Computed values

Cs₃RbGe₂Cl₆Br₂ (space group Amm2) was studied in LDA (remark: doubtful: it includes the strain energy of another functional's geometry), where its enthalpy of formation equals -1.81 eV atom⁻¹.

Within PBEsol, Ge₂Si₃ (space group C2/c) is found to have an enthalpy of formation of 0.01 eV atom⁻¹.

The neutral point defect V_P (next to 2 Al and 2 In) in In₂GaAl₃P₆ (space group C2) (36-site supercell, all Δμ = 0 relative to the elemental phases) was studied in r2SCAN, where its defect formation enthalpy ΔH_f equals 3.29 eV.

Within mTASK, CaAg₄Zn₂ (space group I4/mmm) is found to have a DOS near E_F (about ±0.2 eV) of 0.283 states/eV per atom.

Within PBEsol, the (100) surface of Au3Sn4 (space group C2/m) (11.3 Å film) is found to have an electron work function of 4.34 eV.

the (100) CaPdAgSi₂ surface (space group I4̄m2) (10.5 Å thick film) was studied in LDA (remark: doubtful: it includes the strain energy of another functional's geometry), where its γ_surf equals 1.31 J/m^2.

The point defect As_Si (site 7 of 10) in SnGeSi₁₀ (space group Pmm2) (1-in-20 replacement) was studied in MACE-MPA-0 (machine-learned potential), where its ΔE_sub equals 0.16 eV.

Within HSEsol, the (001) CaAuAl₂ surface (space group Cmcm) (3.5 Å thick film) is found to have a computed VBM–CBM gap of 0.00 eV.